Calculated properties

Within r²SCAN, a neutral silver vacancy defect in CoAgAl2 (No. 225) (32-atom supercell) is found to have a mean outward shift of the defect site's first shell of neighbours of -0.222 Å and a largest shift of a host atom of 0.222 Å.
Within r²SCAN+D3(BJ)-ATM, a neutral copper-on-lutetium antisite defect in LaLuCu2O2Se2 (No. 99) (32-atom supercell) (remark: doubtful: the moment doesn't fit the electron count, so bands are partly filled on this k-mesh) is found to have a calculated widest gap near the Fermi level of 1.344 eV and a calculated gap between filled and empty levels of 0.000 eV.
Within GGA-PBEsol, Ca3InN3 (No. 63) is found to have a formation energy of -0.68 eV per atom.
Phosphorus substituting for sulfur (site 3 of 3) in Pt2S3 (No. 12) (1 in every 18 substituted) was studied in r²SCAN+D3(BJ), where its density of states within about 0.4 eV of the Fermi level equals 0.213 states/eV per atom.
A (100) slab of CaAuIn (No. 62) (7.3 Å thick film) was studied in GGA-PBEsol, where its surface energy equals 0.93 J/m².
A (100) slab of MgCd2Hg2S5 (No. 119) (4.1 Å thick film) was studied in HISS+SOC, where its calculated smallest direct gap equals 3.111 eV.
A (110) film of TiRuRhZn (about 9 Å thick, with Ir for the outermost Rh) was studied in HSE, where its density of states within about 0.2 eV of the Fermi level equals 0.443 states/eV per atom.
Within r²SCAN, a neutral bismuth-on-sodium antisite defect in CsNa2Bi (No. 166) (32-atom supercell) is found to have a mean outward shift of the defect site's first shell of neighbours of -0.056 Å and a largest shift of a host atom of 0.383 Å.